First-principles data

Within r²SCAN, SrPt2Sn2 (space group P4/nmm) is found to have a Fermi-level DOS projected onto Sr 4d orbitals (per eV per Sr atom) of 0.39, a Fermi-level DOS projected onto Pt 5d orbitals (per eV per Pt atom) of 0.26, a Fermi-level DOS projected onto Sn 5s orbitals (per eV per Sn atom) of 0.045 and a Fermi-level DOS projected onto Sn 5p orbitals (per eV per Sn atom) of 0.43.
Ni5PdBr12 (space group C2/m) was studied in r2SCAN+U+rVV10, where its E_form equals -0.6 eV/atom.
Y3Ni4P4 (space group Immm) was studied in r²SCAN, where its CIELAB lightness equals 71, its CIELAB red-green coordinate a* equals 2, its yellowness (b*) equals 4 and its metric chroma C*ab equals 4.
Within r²SCAN, BaZnAs2O7 (space group P21/c) is found to have an avg. Bader vol. (Ba) of 23.9 Å3, an avg. Bader vol. (Zn) of 10.4 Å3, an avg. Bader vol. (As) of 7.7 Å3 and an avg. Bader vol. (O) of 15.8 Å3.
Within r2SCAN+rVV10, C10H8Br2CdN2 (space group C2/c) is found to have a nearest-neighbour bond length d(H–C) of 1.08 angstrom, a nearest-neighbour bond length d(N–C) of 1.33 angstrom, a nearest-neighbour bond length d(N–Cd) of 2.35 angstrom and a nearest-neighbour bond length d(Cd–Br) of 2.70 angstrom.
Y2AgO2 (space group I4/mmm) was studied in r²SCAN, where its Drude plasma frequency equals 3.98 eV, its Fermi-surface rms average of vF equals 7.98 ×10⁵ m/s, its electrical resistivity times electron MFP equals 25.1 ×10⁻¹⁶ Ω m², its minimum plasma energy ħω_p equals 0.66 eV, its max. plasma freq. equals 4.85 eV and its ρ × λ (best axis) equals 16.9 ×10⁻¹⁶ Ω m².
NaAg2YCl6 (space group R3) was studied in HSE, where its computed band gap equals 4.4 eV.
LaMgSn6 (space group P4/mmm) was studied in r²SCAN, where its Fermi-level DOS projected onto La 5d orbitals (per eV per La atom) equals 0.53, its Fermi-level DOS projected onto La 4f orbitals (per eV per La atom) equals 0.16, its Fermi-level DOS projected onto Sn 5s orbitals (per eV per Sn atom) equals 0.069 and its Fermi-level DOS projected onto Sn 5p orbitals (per eV per Sn atom) equals 0.39.
Ba10Ge7O3 (space group P-6m2) was studied in r²SCAN, where its real dielectric function ε1(633 nm) equals 7.2 and its ε″(633 nm) equals 5.7.
C15H17ClN2 (space group P-1) was studied in r2SCAN+rVV10, where its electron effective mass at 6° from [101] equals 9.0 mₑ, its electron effective mass m* along a direction tilted 10° from the reciprocal axis b* equals 12 mₑ and its electron effective mass at 18° from [10−1] equals 22 mₑ.
KNaAl2Br8 (space group R-3) was studied in r2SCAN+rVV10, where its ab-plane hole mass equals 11 mₑ and its hole effective mass along the c axis equals 6.3 mₑ.
Fe3Ni3Si2 (space group Pmmm) was studied in r²SCAN, where its G equals 78.6 GPa, its Young's modulus equals 209 GPa, its Poisson coefficient equals 0.33, its theoretical density equals 7.55 g/cm3, its bulk modulus equals 200 GPa and its AU equals 1.4.
Within r²SCAN, Ta2Nb5Mo4 (space group C2/m) is found to have a reflectivity (450 nm) of 57 %, a reflectivity (550 nm) of 58 %, a reflectivity (633 nm) of 60 % and a reflectivity (650 nm) of 60 %.
C14 MoBe2 (space group P63/mmc) was studied in r²SCAN, where its reflectivity (450 nm) equals 59 %, its reflectivity (550 nm) equals 58 %, its reflectivity (633 nm) equals 62 % and its reflectivity (650 nm) equals 62 %.
Within r²SCAN, Ir3In2S2 (space group R-3m) is found to have a bulk modulus B0 of 130 GPa.
Y2CuGa3 (space group Pmm2) was studied in r²SCAN, where its Im ε_inter at ħω = 3 eV equals 9.6 and its Im ε_inter at ħω = 5 eV equals 9.9.
Within r2SCAN+U, KNa2PuO5 (space group Immm) is found to have an E above hull of 35 meV per atom and a theoretical density of 4.94 g/cm3.
Rb2TlSbF6 (space group R3) was studied in r2SCAN + SOC, where its valence-band spin splitting Δv equals 7 meV, its valence-band spin-splitting coefficient α equals 0.13 eV Å, its conduction-band spin splitting equals 54 meV and its SOC-induced spin-splitting parameter α (conduction band) equals 0.44 eV Å.
Ba2Fe2As2N (space group C2/m) was studied in r²SCAN, where its V/N equals 22 Å³ per atom.
Hf2RhCu (space group P4/mmm) was studied in r²SCAN, where its number of electrons in occupied 5d states per Hf atom equals 3.0, its EF-referenced center of mass of the occupied Hf 5d partial DOS equals -2.69 eV, its number of electrons in occupied 4d states per Rh atom equals 8.3, its EF-referenced center of mass of the occupied Rh 4d partial DOS equals -3.35 eV, its number of electrons in occupied 3d states per Cu atom equals 9.6 and its EF-referenced center of mass of the occupied Cu 3d partial DOS equals -3.53 eV.
La4PdAl (space group P21/m) was studied in r²SCAN, where its CIELAB lightness equals 84, its CIELAB red-green coordinate a* equals -1, its yellowness (b*) equals 6 and its metric chroma C*ab equals 6.
Na4LiCe3O8 (space group R-3m) was studied in r2SCAN+U, where its number of electrons in occupied 5d states per Ce atom equals 1.4, its EF-referenced center of mass of the occupied Ce 5d partial DOS equals -4.40 eV, its number of electrons in occupied 4f states per Ce atom equals 0.9, its EF-referenced center of mass of the occupied Ce 4f partial DOS equals -2.12 eV, its number of electrons in occupied 2p states per O atom equals 4.9 and its EF-referenced center of mass of the occupied O 2p partial DOS equals -3.63 eV.
MnNbVO6 (space group Cm) was studied in r2SCAN+U, where its bulk modulus B0 equals 108 GPa.
Sc6SnAs2Se3 (space group C2/m) was studied in r²SCAN, where its resistivity–mean free path product along the worst axis equals 23.8 ×10⁻¹⁶ Ω m².